Computed values

formula, space group, case, functional, remark, result
Mn4Co3Ni (100), "I4/mmm, No. 139", d_slab = 6.0 Å, r²SCAN+rVV10, doubtful: it includes the strain energy of another functional's geometry, surface energy 2.7 J/m2
InAl2P2Sb (100), "I-4m2, No. 119", d_slab = 6.2 Å, HSE06, -, electron affinity 4.7 eV
CsAgS3 (100), "C2/c, No. 15", d_slab = 11.2 Å, r²SCAN+D3(BJ), -, surface energy 0.6 J/m2
CeRu2P2 (100), "I4/mmm, No. 139", d_slab = 6.0 Å, HSE06, -, calculated band gap 0.0 eV
Fe2Pt3Ni, P4/mmm, -, PBEsol+DMFT, -, largest lasting moment of a d shell in the paramagnet 2.545 μB; largest instantaneous moment of a d shell 2.793 μB
In3Al3P2As4, "C222, No. 21", "neutral aluminum-on-indium antisite (Al_In) (next to 2 As and 2 P), supercell size: 24 atoms", r²SCAN50, -, calculated widest gap near the Fermi level 4.210 eV; calculated gap between filled and empty levels 4.210 eV
Ca6Pd2Ge, "P31m, No. 157", "neutral calcium-on-palladium antisite (Ca_Pd), relative to the pure elements, supercell of 27 atoms", r2SCAN, doubtful: it includes the strain energy of another functional's geometry, defect formation energy 3.1 eV
SrAuAg (11-20), "P-6m2, No. 187", d_slab = 7.1 Å, r2SCAN, -, calculated band gap 0.0 eV
SrCuSb (11-20), "P6_3/mmc, No. 194", d_slab = 8.9 Å, r2SCAN, -, electron affinity 2.7 eV
La5In3, I4/mcm, "(101) surface, 8.3 Å film", HSE06, -, density of states within about 0.2 eV of the Fermi level 0.815 states/eV per atom
Ga6NP3As2, "Pm, No. 6", "neutral phosphorus self-interstitial (P_i), relative to the pure elements, supercell of 24 atoms", MS1, doubtful: it includes the strain energy of another functional's geometry, defect formation energy 1.5 eV
KNaMg2Bi2, "P4mm, No. 99", -, PET-MAD-S 1.6+D3(BJ) (machine-learned potential), -, shear modulus (Hill average) 14.33 GPa; Young's modulus (Hill average) 36.14 GPa; elastic constant C11 58.58 GPa; elastic constant C12 5.09 GPa; elastic constant C13 15.28 GPa; elastic constant C33 39.16 GPa
La2FeCoCGe2, Cm, "(010) surface, 4.0 Å film", PBEsol, -, net moment 0.1 μB/atom
LaLuS3, Pnma, -, r2SCAN, -, hole mass (harmonic mean over directions) 0.526 m_e
Ba4ZnAl, P4/mmm, "neutral Al-on-Zn antisite, 24-atom cell", r2SCAN, -, density of states within about 0.4 eV of the Fermi level 0.860 states/eV per atom
NbSn2, I4/mcm, -, PBEsol, -, bulk modulus 107 GPa
PdGa3 (100), "Cmcm, No. 63", d_slab = 5.1 Å, optB88-vdW, -, work function 4.3 eV
Nb2Pt, I4/mcm, "(101) surface, 8.0 Å film", HISS, doubtful: it includes the strain energy of another functional's geometry, surface energy 2.7 J/m2
MgYScAl (110), "F-43m, No. 216", d_slab = 10.0 Å, r²SCAN+rVV10, -, calculated band gap 0.0 eV
Mg2Cd2HgTe5, "Imm2, No. 44", -, HSE06, -, lattice constant a 4.627 Å; lattice constant b 23.09 Å; lattice constant c 6.495 Å; density 5.323 g/cm³; mean distance to the nearest neighbour 2.811 Å; shortest distance between two atoms 2.796 Å
La4AlSbS2, "P2/m, No. 10", -, HSE06, -, calculated band gap 0.0 eV
Sc7Te, "Cmcm, No. 63", -, HSE06, -, density of states within about 0.4 eV of the Fermi level 0.857 states/eV per atom
Hf2CuGa, Fm-3m, "(110) surface, 6.9 Å film", r2SCAN, -, density of states within about 0.2 eV of the Fermi level 0.944 states/eV per atom
Cd3SSe2, P63mc, "(10-10) surface, 11.0 Å film", Stillinger-Weber (force field), -, surface energy 0.7 J/m2
Pd7InSb2As2, C2/m, "(100) surface, 8.1 Å film", r²SCAN+D3(BJ)-ATM, -, calculated band gap 0.0 eV
Sr4P2ClBr, P2/m, -, HSE06, -, bulk modulus 32 GPa
CrMo2CN2, P-6m2, "(11-20) surface, 5.6 Å film", BLYP, -, work function 4.0 eV
ThCr2Si2-type RbCo2Se2, I4/mmm, "(100) surface, 7.6 Å film", PET-OMat-S (machine-learned potential), -, surface energy 0.4 J/m2
In4P2AsSb, "P3m1, No. 156", "neutral indium vacancy (V_In) (next to 3 P and 1 Sb), supercell size: 32 atoms", WC, doubtful, net spin moment of the cell 1.002 μB
LuCuO2, P63/mmc, "neutral Cu-on-Lu antisite, 32-atom cell, from the pure elements", PET-OMat-S (machine-learned potential), -, defect formation energy 8.6 eV
MgPd8, I4/mmm, -, PBEsol, -, bulk modulus 181 GPa
ordered SrS0.25Se0.75, "P2/c, No. 13", -, PET-OMat-S (machine-learned potential), -, shear modulus (Hill average) 28.22 GPa; Young's modulus (Hill average) 69.22 GPa; Poisson's ratio (Hill average) 0.227; longitudinal speed of sound in a polycrystal 4.345 km/s; transverse speed of sound in a polycrystal 2.584 km/s; elastic Debye temperature 272.8 K